First-principles data

- TlAs [F-43m]: r2SCAN crystal density 7.54 g/cc, ΔE vs. competing phases 90 meV/atom, cohesion energy 2.42 eV/atom, density of states at the Fermi energy 0.02 per eV per atom
- SrZnB<sub>2</sub>O<sub>5</sub> [C2, no. 5], (201) surface plane: r2SCAN E<sub>surf</sub> 0.81 J m-2